Calculations on a hexagonal TiB2 (10-12)/tetragonal K2HgO2 (001) Schottky contact with r2SCAN+rVV10 with HSE06 band edges (remark: this method failed a lab check: a barrier's change between two metals on one substrate) yield an electron barrier of 0.98 eV and a hole barrier of 2.30 eV.

Calculations on a Ti (0001) coating on KMgF3 (110) (cubic perovskite type) with r2SCAN+rVV10 yield a spacing of 1.52 Å.

With r2SCAN+rVV10 with HSE06 band edges, we obtain for a fcc Ni (111)/tetragonal InGaSb2 (100) [zincblende (110)] Schottky contact (remark: this method failed a lab check: a barrier's change between two metals on one substrate) an electron barrier of -0.10 eV and a hole barrier of 0.21 eV.

Calculations on GaV on top of HfO2 with DFT (r2SCAN) (remark: a learned potential made the glass; this method failed a lab check: effective work function on HfO₂) yield an effective work function of 3.859 eV.